Ta3W2Mo intermetallic in P3m1, vanadium-on-Mo substitution, 1-in-6 replacement
functional: hybrid DFT (HSE06)
average DOS within approximately ±0.4 eV of the Fermi level: 0.670 states/eV per atom

CaYAgAl intermetallic in F-43m, neutral missing Y atom (V_Y), 32-atom simulation cell
functional: DFT (r2SCAN)
average DOS within approximately ±0.4 eV of the Fermi level: 0.573 states/eV per atom

platinum silver germanide Pt2AgGe in C2/m
functional: r²SCAN+D3(BJ)
average DOS within approximately ±0.4 eV of the Fermi level: 0.318 states/eV per atom

Nb4Ir3Rh intermetallic in Pmmm, neutral missing Ir atom (V_Ir) (next to 4 Ir and 8 Nb), 32-atom simulation cell
functional: hybrid DFT (HSE06)
average DOS within approximately ±0.4 eV of the Fermi level: 0.676 states/eV per atom

lanthanum gallium silicide La2GaSi3 in Fmmm, K-on-La substitution (K_La) (next to 4 Ga and 8 Si), x_K = 25%
functional: DFT (r2SCAN)
average DOS within approximately ±0.4 eV of the Fermi level: 0.480 states/eV per atom

barium platinum copper germanide Ba2Pt3CuGe4 in C222
functional: r²SCAN+rVV10
average DOS within approximately ±0.4 eV of the Fermi level: 0.474 states/eV per atom

niobium molybdenum sulfide Nb4MoS10 in R3m, neutral missing Nb atom (V_Nb) (site 3 of 4), 45-atom simulation cell
functional: r²SCAN-L
average DOS within approximately ±0.4 eV of the Fermi level: 0.491 states/eV per atom

NbAu2 intermetallic in P6/mmm, Ge-on-Au substitution (Ge_Au), 1-in-18 replacement
functional: TPSS
average DOS within approximately ±0.4 eV of the Fermi level: 0.584 states/eV per atom